Calculated properties

amorphous InGaZnO4 with a low mass density of 5.53 g cm⁻³, Ga atom (bonded to 4 O at 1.81 to 1.87 Å), no defects, quench #3 by LAK on r2SCAN geometries (remark: such values missed their lab check; a learned potential made the glass) => ⁷¹Ga C_Q 17.3 MHz